Pca2_1 Hf0.5Zr0.5O2 (010) slab in vacuum (6 cation layers), 3 H2O adsorbed for every 27 Å² of each face, alternately stacked Hf and Zr planes, polar direction parallel to c by r2SCAN+rVV10 (remark: not checked against measurements; some molecules are loosely bound and turn easily; sensitive to the arrangement of H; the k-mesh can miss a band edge) => electron affinity (from the bulk band edge, mean of both faces) 1.75 eV
baddeleyite-type HfO2, nearest-neighbor C_{O}–C_{O} pair, q = +2, 3-coordinate O site, point group C1 by RPBE at r2SCAN's lattice => bond length C-C (at the defect) 1.258 Å
hydroxylated wurtzite ZnO(0001) with 5.6 bridging OH/nm², reaction O-H* + Hf(NMe2)4 → O-Hf(NMe2)3* + HNMe2 (first ligand exchange), surface supercell of 1.08 nm² by rev-vdW-DF2//r2SCAN+rVV10 (remark: r2SCAN+rVV10 missed its lab check on barriers; the polar slab has an unscreened field) => activation barrier (from the adsorbed state) 0.18 eV, transition-state energy (relative to the separated reactants) -2.30 eV, reverse barrier (from the adsorbed products) 0.72 eV, overall barrier (largest rise from any state to a later one, desorption included) 0.38 eV
Cu (Fm-3m), Mo-H pair (Mo on Cu's site and interstitial H), 108-site supercell, 3.22 Å apart, sharing 3 host neighbours, H beside 6 Cu by r²SCAN (remark: not checked against measurements) => binding energy (positive if they attract) -0.130 eV
La-Ta co-doped m-ZrO2 (P21/c), 3.12 cat% La and 3.12 cat% Ta, unstressed, disorder represented by a single Zr30LaTaO64 quasirandom cell by LDA => mean static permittivity (at fixed strain) 20.1, lowest principal static permittivity (at fixed strain) 16.3, middle principal static permittivity (at fixed strain) 21.0, highest principal static permittivity (at fixed strain) 23.0
CH3CH* decomposition to CH3* + CH* on an Si-terminated MnP-type RhSi(011) slab with axes labelled so that b < a < c by harmonic transition-state theory on rev-vdW-DF2 (remark: this method missed its lab check on barriers) => log10 of the forward rate constant in s⁻¹ (200 °C) -7.3, log10 of the forward rate constant in s⁻¹ (300 °C) -3.7, log10 of the forward rate constant in s⁻¹ (400 °C) -1.2, log10 of the backward rate constant in s⁻¹ (300 °C, per site at unit coverages) -2.2
gaseous GeF(NH2), name: amidofluorogermanium by ωB97M-V//ωB97X-D3(BJ) => Ge 4s share of the orbital emptied by vertical ionization 38 %, Ge 4p share of the orbital emptied by vertical ionization 26 %, F 2p share of the orbital emptied by vertical ionization 14 %, N 2p share of the orbital emptied by vertical ionization 13 %, root-mean-square radius of the orbital emptied by vertical ionization 1.6 Å
gas-phase dissociative electron attachment e⁻ + ZnMe(OiPr) → ZnMe + OiPr⁻ by B2GP-PLYP-D3(BJ)//ωB97X-D3(BJ) (remark: not checked against measurements) => thermochemical threshold energy at 0 K 2.08 eV
amorphous oxide of In and Zn in the atomic ratio 1:1, O atom (bonded to 3 In and 1 Zn; 3.67 Å from the defect) at interstitial H (charge +1; as a hydroxyl; nearest metals Zn at 2.5 Å, Zn at 2.6 Å, Zn at 2.6 Å, Zn at 2.7 Å and Zn at 2.7 Å) by r²SCAN (remark: such values missed their lab check; a learned potential made the glass; the structure isn't a minimum in HSE06; includes a lasting rearrangement of the glass) => quadrupole coupling C_Q of ¹⁷O 3.24 MHz, field-gradient asymmetry η 0.67
gas-phase ion-pair formation e⁻ + BH3(NMe3) → BH2(NMe3)⁺ + H⁻ + e⁻ by CCSD(T)//ωB97X-D3(BJ) (remark: not checked against measurements) => thermochemical threshold energy at 0 K 8.75 eV
ion-pair production in the gas phase (e + SiCl2Br2 → SiCl2Br⁺ + Br⁻ + e) by r2SCAN-D4//ωB97X-D3(BJ) (remark: not checked against measurements) => thermochemical threshold energy at 0 K 8.31 eV
Ge, nearest-neighbor N_{Ge}–H_{i} pair, at the measured lattice, charge 0, C3v symmetry, local vibrational mode: the 4th highest of 4, 2-fold degenerate by r²SCAN => harmonic wavenumber 397 cm-1, harmonic wavenumber (D in place of the defect's H) 392 cm-1, harmonic wavenumber (¹⁵N in place of ¹⁴N at the defect's N) 386 cm-1
polar orthorhombic (Pca21) HfO2 with Gd on 6.25% of the cation sites and compensating vacancies on 1.56% of the O sites, (111) film at -2% biaxial strain, one quasi-random Hf30Gd2O63 cell by r2SCAN+rVV10 (remark: not checked against measurements) => lattice constant a 5.201 Å, lattice constant b 5.002 Å, lattice constant c 5.054 Å
acid dissociation [BF2(OH)(H2O)] ⇌ [BF2(OH)2]⁻ + H⁺ in water by ωB97M-V/C-PCM//B3LYP-D4 with no outer waters and a literature proton hydration energy (remark: the same calculation in ωB97M-V/SMD missed its lab check) => pKa at 25 °C -2.2
electron-induced breakup of a free Sc(NH2) molecule into atomic scandium, the NH2⁺ cation and 2 outgoing electrons by B2GP-PLYP-D3(BJ)//ωB97X-D3(BJ) (remark: not checked against measurements; spin-contaminated) => thermochemical threshold energy at 0 K 14.65 eV
pair of neutral Na and Cr atoms in vacuum, lowest potential curve found, separated-atom asymptote set to zero by scalar-relativistic r2SCAN (remark: not checked against measurements) => interaction energy (1 Å apart) 57.01 eV, interaction energy (1.1 Å apart) 37.33 eV, interaction energy (1.2 Å apart) 24.64 eV, interaction energy (1.3 Å apart) 16.17 eV, interaction energy (1.4 Å apart) 10.79 eV, interaction energy (1.5 Å apart) 7.336 eV
interstitial O2 in a-InGaZnO with In:Ga:Zn = 2:3:1, next to a void, where at charge 0 it settles as molecular O2 in the triplet state, both O atoms lacking bonds to metal cations by HISS (remark: a learned potential made the glass; not checked against measurements, and a related check on crystals missed; one site in one model; includes a lasting rearrangement of the glass) => transition level below conduction band (0/-2) 1.28 eV, transition level below conduction band (-1/-2) 1.24 eV
electron-attachment-induced fragmentation of vapor-phase C4F10 into CF3CFCF2CF3⁻ and neutral F, parent molecule: decafluorobutane by ωB97M-V//ωB97X-D3(BJ) (remark: not checked against measurements) => thermochemical threshold energy at 0 K 2.24 eV
the gas-phase reaction Al(CH2CHCH2)Cl2 → AlCl2 + CH2CHCH2 by a collision-limit estimate on PBE0-D3(BJ) with Lindemann falloff (remark: not checked against measurements) => log10 of an upper bound on the rate constant in s⁻¹ (300 °C, in 100 Pa of N2) -5.5
Al3Ta (I4/mmm), point defect V_{Ta}, Al3Ti-type structure by r2SCAN + dilute-defect thermodynamics (remark: not checked against measurements) => effective formation energy at low temperature (stoichiometric crystal) 1.41 eV
clean ruthenium (0001) surface, (benzene)(1,3-cyclohexadiene)ruthenium adsorbed on a full inhibitor layer of bis(dimethylamino)dimethylsilane (bound by SiMe2(NMe2)2 → SiC6H17N2* + ½ H2; 1.9 per nm²), supercell area of 1.57 nm² by transition-state theory on rev-vdW-DF2//r2SCAN+rVV10 (remark: not checked against measurements; with estimated vibrations) => Arrhenius activation energy of molecular desorption (250 °C) 0.53 eV, log10 of the rate constant of molecular desorption in s⁻¹ (150 °C) 11.5, log10 of the rate constant of molecular desorption in s⁻¹ (250 °C) 12.8
Si, nearest-neighbor Ge_{Si}–H_{i} pair, charge 0, spin 1/2, about C3v symmetry, nucleus: Si with 4 Si at 2.34 to 2.36 Å, 5.66 Å from the atom with the most spin, mean of 3 alike by r2SCAN on HSE06 geometries (remark: this charge is never the stable one; probably depends on the cell's size) => net spin on the atom (in its Voronoi cell) 0.014 electrons
InGaZnO4 (amorphous, quench rate = 270 K/ps), O atom (bonded to 2 In and 1 Zn; 2.89 Å from the defect) at interstitial H (charge -1; as H on metal; nearest metals In at 1.8 Å, In at 2.8 Å, Zn at 3.1 Å, Ga at 3.1 Å and Zn at 3.3 Å) by LAK on r2SCAN geometries (remark: such values missed their lab check; a learned potential made the glass; usually not the lowest form at this charge) => quadrupole coupling C_Q of ¹⁷O 4.14 MHz
solid GeBr4, molecular crystal, space group P21/c, 4 formula units per primitive cell by rev-vdW-DF2 (remark: this method missed its lab check on differences between like compounds; probably too high, as the crystal has no thermal expansion or disorder) => sublimation entropy at 298 K and 1 bar 157 J/(mol K)